Computed values

Ga$_7$Te$_{10}$ (02$\bar{2}$1) surface (space group R32) by r2SCAN → surface energy per unit area 0.3 J/m^2
Nb$_2$PtAl$_3$ (space group P6$_3$/mmc) by r2SCAN → average volume per atom 16 Å³/atom
Pt$_9$Zn$_2$Sb (space group P4/mmm) by r2SCAN → mass density 18.10 g/cc, decomposition energy (negative if stable) 17 meV atom⁻¹, E$_{coh}$ 5.04 eV atom⁻¹, Fermi-level density of states 0.59 per eV per atom
Nb$_{10}$Ge$_7$ (space group P$\bar{3}$1m) by r2SCAN → mass density 8.39 g/cc, decomposition energy (negative if stable) 8 meV atom⁻¹, E$_{coh}$ 5.88 eV atom⁻¹, Fermi-level density of states 0.57 per eV per atom
BaHI (space group P4/nmm), gap: HSE06, wavelength: 589, thickness: 500 by r2SCAN with independent particles and HSE06's gap, where absorption reaches 1 per μm (remark: 0.90 eV above the gap) → absorption onset (α = 1 μm⁻¹) 4.55 eV
Mn$_7$Fe$_3$ (space group P2$_1$) by r2SCAN → energy cost of the most favourable interchange of two atoms of different species -0.31 eV
KY$_7$Mo$_8$F$_{48}$ (space group P$\bar{1}$) by r2SCAN+U (remark: the magnetic order is undecided) → max. atomic moment 1.74 Bohr magnetons, magnetization 0.24 T, energy of the lowest non-ferromagnetic order relative to the ferromagnetic state 0.0 meV per magnetic atom
double perovskite Sr$_2$MnMoO$_6$ (space group P2$_1$/c) by r2SCAN+U → incompressibility 136 GPa
Sb$_4$Te$_2$S (space group R$\bar{3}$m) by r2SCAN+D4 → particle elongation (Gibbs–Wulff construction) 1, Wulff shape flatness 2.86, surface area fraction of the dominant form on the equilibrium crystal shape 56 %, weighted surface energy of the Wulff shape 0.28 J/m^2, formation energy E$_f$ of 5 nm NPs -0.037 eV atom⁻¹, Wulff shape sphericity Ψ 0.77
ThTe (321) surface (space group Pm$\bar{3}$m) by r2SCAN+rVV10 → WF 2.8 eV
NaGeAs (10$\bar{1}$0) surface (space group P6$_3$mc) by r2SCAN → surface energy per unit area 0.6 J/m^2
Nb7Rh6 (space group R-3m), (01-18) surface by r2SCAN → WF 4.1 eV
LuCuO2 (space group R-3m) by r2SCAN → incompressibility 136 GPa
Ni$_2$Si$_3$ (20$\bar{2}$5) surface (space group P6$_3$/mmc), NSP calculation by r2SCAN → WF 4.6 eV
HgCd3Se4 (space group P-43m), (110) surface by HSE06, as a correction to r2SCAN+rVV10 → IP_HSE06 6.14 eV, EA (HSE06) 5.08 eV
SiAs$_4$Se$_8$ (space group F$\bar{4}$3m) by r2SCAN+rVV10 → donor level depth E$_C$ − E$_D$ (hydrogenic model) 4.2 meV, hydrogenic donor radius 62.2 Å, ε$_{static}$ (point-charge screening) 27.4